Calculated properties

r2SCAN predicts that an As_P⁰ center in Al4SbPAs2 in Pm (32-atom cell) has a calculated maximum gap around the Fermi energy of 1.292 eV and a calculated energy gap between occupied and unoccupied states of 1.292 eV. PBEsol predicts that an ultrathin sheet of GeSb2Se2Te2 in R3m (1 layer) (remark: doubtful) has a conduction band minimum below the vacuum level of 5.3 eV. SCAN gives Ga substituting for Cd (next to 6 Se) in Sn2Cd2SSe3 in Pm (25% Ga) a density of states N(E) averaged over approximately EF ± 0.4 eV of 0.158 states/eV per atom. SevenNet-l3i5 (machine-learned potential) gives orthorhombic TiPd martensite (001) (9.8 Å film) a surface energy of 1.4 J/m2. HSE06 predicts that B2 ScRh (110) in Pm-3m (9.0 Å film) has a work function Φ of 4.0 eV. PBEsol gives Ti6InSn in P-6m2 a density of states N(E) averaged over approximately EF ± 0.4 eV of 1.178 states/eV per atom. PBEsol predicts that a V_Si⁰ center in ordered Ge0.5Si0.5O2 in Cmmm (24-atom cell, from the pure elements) has an energy of formation of 14.3 eV. PBEsol predicts that BeZn2S2Se (010) in Imm2 (11.1 Å film) has a valence band maximum below the vacuum level of 5.8 eV.